Compound & Symmetry & Case & Theory & Remark & Result \\
\hline
one Bi interstitial in porous carbon-doped oxide (SiCOH) with a methyl-to-Si ratio of 2/3 & - & charge -1, mean over cells' lowest sites & DFT-r2SCAN & the glass is a bond-switching model & Bi Bader charge -0.14 e; total magnetisation 0.0 μB \\
cubic HfN (hafnium mononitride) & Fm$\bar{3}$m, No. 225 & vacancy-mediated Bi diffusion, on Hf's site, paired with a vacancy of Hf & DFT-r2SCAN & - & QTAIM charge of Bi in the ground-state configuration 1.48 e; magnetic moment of Bi in the lowest-energy state 0 μB; ground-state relaxation volume 7.0 Å³; closest Bi-N contact in the lowest-energy structure 2.24 angstrom \\
cubic Mo$_{3}$Si (trimolybdenum silicide) & Pm$\bar{3}$n, No. 223 & vacancy-mediated Bi diffusion, on Mo's site, paired with a vacancy of Mo & DFT-r2SCAN & - & net Bader charge of the Bi atom in the transition state -0.08 e; Bi magnetic moment at the saddle point 0 μB; transition-state relaxation volume 9.4 Å³; nearest bismuth-molybdenum distance at the transition state 2.64 angstrom; nearest bismuth-silicon distance at the transition state 2.77 angstrom \\
interstitial Bi in amorphous Zr$_{41}$Si$_{11}$N$_{48}$ & - & relaxed from the largest voids, mean over sites & DFT-r2SCAN & a learned potential made the glass & net Bader charge on Bi in the relaxed resting position -0.59 e; V$_{Bader}$(Bi) at the energy minimum 30.4 Å³; local magnetic moment of Bi in the relaxed position 0 μB; nearest-neighbour distance from Bi at its equilibrium position 2.67 angstrom \\